Simulation summary

crystal, symmetry, system, theory, result, experiment
NaLiSO4, #82, -, HSE06, computed smallest direct gap 7.79 eV; density ρ 2.38 g/cm^3; energy above the convex hull of competing phases 22 meV/atom, "NaLiSO4 (hexagonal, P31c): density 2.54 g/cm³"
Sc2NiIr5B2, #127, ISPIN = 1, r²SCAN, formation energy from the elements -0.74 eV atom⁻¹, -
LiHo(CN2)2, C2/m, -, r²SCAN, density ρ 3.82 g/cm^3; energy above the convex hull of competing phases 20 meV/atom, -
Li3TcO5, #9, -, r²SCAN, density ρ 3.28 g/cm^3; energy above the convex hull of competing phases 43 meV/atom; E_coh per atom 4.68 eV atom⁻¹, -
KFe2As2, I4/mmm, -, r²SCAN, maximum local magnetic moment 2.94 μB; spontaneous magnetization 0.00 T; energy of the lowest non-ferromagnetic order relative to the ferromagnetic state -329.1 meV per magnetic atom, -
Fe2TeO6, #4, -, r2SCAN+rVV10, formation energy from the elements -1.46 eV atom⁻¹, -
NaMnVO4, #62, -, r2SCAN+U+rVV10, computed E_gap 2.49 eV, -
Mn2MoO2(BO3), #55, -, r2SCAN+U, total magnetic moment per atom 0.00 μB/atom, -
Ba2NiIrO6, #186, -, r²SCAN, maximum local magnetic moment 1.62 μB; spontaneous magnetization 0.00 T; energy of the lowest non-ferromagnetic order relative to the ferromagnetic state -21 meV per magnetic atom, -
UO2Cl, #63, -, r2SCAN+rVV10, computed E_gap 1.02 eV, -
LaGdAu, #38, -, r²SCAN, formation energy from the elements -0.59 eV atom⁻¹, -
BaBeI4, #125, -, r2SCAN+rVV10, density ρ 4.60 g/cm^3; energy above the convex hull of competing phases 40 meV/atom; E_coh per atom 3.32 eV atom⁻¹, -